## wurtzite GaN in P63mc, B on Ga's site, charge +1, spin 1/2, about C3v symmetry, nucleus: Ga with 4 N at 1.95 Å, 2.96 Å from the atom with the most spin
DD-PBE0 on HSE06 geometries results
quadrupole coupling eQVzz/h of ⁶⁹Ga: 0.25 MHz
net spin on the atom (in its Voronoi cell): -0.003 electrons